[LAK on r2SCAN geometries] amorphous ternary oxide containing indium and gallium in a mole ratio of 1 to 2, O atom (bonded to 1 In and 2 Ga; 3.34 Å from the defect) at an O vacancy (charge 0; the missing O was bonded to 3 Ga; nearest metals Ga at 1.6 Å, Ga at 1.7 Å, Ga at 2.3 Å, Ga at 2.9 Å and Ga at 3.1 Å) (remark: such values missed their lab check; a learned potential made the glass): quadrupole coupling C_Q of ¹⁷O = 5.19 MHz